{"formula": "SrPb2V2O8", "sg": "R-3m", "xc": "WC", "CBM effective mass [m₀]": 0.98}